First-principles data

At the RPBE on r2SCAN+rVV10 geometries level, a shorted capacitor of wurtzite Al0.67Sc0.33N (0001) between Al(111) electrodes (8 cation planes thick, ordered alloy with zigzag chains of the rarer cation, fcc Al strained to fit the film, abrupt single-domain model, with 1/3 H added for each outermost cation at its top interface, polarized toward the top interface) (remark: not checked against measurements; an electrode reconstructed; an electrode reconstructed in the reference capacitor; includes any change in the interface's reconstruction) shows an energy change from the stoichiometric interface (relative to H2 at 0 K, uncorrected) of 0.20 eV per H added.
At the spin-polarized r2SCAN+rVV10 on geometries relaxed without spin level, a shorted capacitor of wurtzite Al0.67Sc0.33N (0001) between Pt(111) electrodes (8 cation planes thick, ordered alloy with zigzag chains of the rarer cation, fcc Pt strained to fit the film, abrupt single-domain model, with 1/3 H added for each outermost cation at its top interface, polarized away from the top interface) (remark: not checked against measurements; includes any change in the interface's reconstruction) shows an energy change from the stoichiometric interface (relative to H2 at 0 K, uncorrected) of -0.55 eV per H added.
At the PBEsol with a finer k-mesh on r2SCAN+rVV10 geometries level, a shorted metal-ferroelectric-metal structure of Pca2_1 Hf0.5Zr0.5O2(001) with Mo(110) as top and bottom electrodes (8 cation planes thick, ordered alloy, bcc Mo strained to fit the film, abrupt single-domain model, polarization counted from cubic fluorite, with 1/2 H added for each outermost cation at its top interface, polarized away from the top interface) (remark: not checked against measurements; includes any change in the interface's reconstruction) shows an energy change from the stoichiometric interface (relative to H2 at 0 K, uncorrected) of -0.50 eV per H added.
According to r2SCAN+rVV10, a shorted metal-ferroelectric-metal structure of Pca2_1 Hf0.5Zr0.5O2(001) with W(110) as top and bottom electrodes (8 cation planes thick, ordered alloy, bcc W strained to fit the film, abrupt single-domain model, polarization counted from cubic fluorite, with 1/2 H added for each outermost cation at its top interface, polarized away from the top interface) (remark: not checked against measurements; includes any change in the interface's reconstruction) has an energy change from the stoichiometric interface (relative to H2 at 0 K, uncorrected) of -0.46 eV per H added.
According to r2SCAN+rVV10, a shorted metal-ferroelectric-metal structure of Pca2_1 Hf0.5Zr0.5O2(111) with Ru(0001) as top and bottom electrodes (6 cation planes thick, ordered alloy, hcp Ru strained to fit the film, abrupt single-domain model, polarization counted from cubic fluorite, with 1/2 H added for each outermost cation at its top interface, polarized away from the top interface) (remark: not checked against measurements; includes any change in the interface's reconstruction) has an energy change from the stoichiometric interface (relative to H2 at 0 K, uncorrected) of -0.31 eV per H added.